LAK on r²SCAN geometries gives an In atom (bonded to 6 O at 2.12 to 2.30 Å) in amorphous-phase InGaZnO4 (defect-free, quenched sample 2) (remark: such values missed their lab check, which had only other elements; a learned potential made the glass) a quadrupole coupling C_Q of ¹¹⁵In of 113 MHz.